Computed values

Compound	Space group	Method	Result
Ba3AlSb3	Cmce	DFT-HSE06	theoretical VBM–CBM gap 0.98 eV
Co15Mo2Y2	No. 166	DFT-r2SCAN	formation energy -0.02 eV atom⁻¹
Cs2GdMn(CN)6	Fm-3m	DFT-r2SCAN	theoretical VBM–CBM gap 2.67 eV
K2Ba2W3O12	P1	DFT-r2SCAN	V/N 20.6 Å³/atom